Crystal	Space group	System	Method	Longest Re–neighbour distance in the first coordination sphere [Å]	out-of-plane strain normal to (010) [%]
Rh2Re	Cmcm	(010)-plane biaxial strain: +2%	r²SCAN	2.757	-1.300